First-principles data

At the WC level, tetragonal AgCuScY (space group P4mm, #99) shows a density of states within about 0.2 eV of the Fermi level of 0.720 states/eV per atom and a mean Fermi velocity of 3.932 10⁵ m/s.

At the GGA-PBEsol level, monoclinic ZnSn2PbSe3S (space group Cm, #8) shows a bulk modulus of 30 GPa.

At the GGA-PBEsol level, rhombohedral Bi3Al3KCs2H3 (space group R3, #146) (remark: doubtful) shows a static dielectric constant of 13.4.

According to PET-OMAD-S (machine-learned potential), monoclinic Ga3AlSc4 (space group Cm, #8) (under 10 GPa) (remark: without LO-TO splitting) has a highest zone-center phonon of 380 cm⁻¹.

According to HSE06+D3(BJ), tetragonal CeNI (space group P4/nmm, #129) has a volume of 22.8 Å³ per atom.

According to GFN1-xTB (tight binding), monoclinic Mo3S3Se2Te (space group Cm, #8) (biaxially strained by +0.75% in the (001) plane) (remark: doubtful: it relaxed to a cell whose proportions differ from the given one's by over 8%) has a volume of 19.1 Å³ per atom.

At the PET-OMat-S (machine-learned potential) level, tetragonal GeSi2 (space group I41/amd, #141) (-2% [100] uniaxial strain) shows a volume of 21.1 Å³ per atom.

According to GGA-PBEsol, D022 vanadium trialuminide (ε = +1.6% along [100], all other strain components zero) (remark: without LO-TO splitting) has a highest zone-center phonon of 379 cm⁻¹.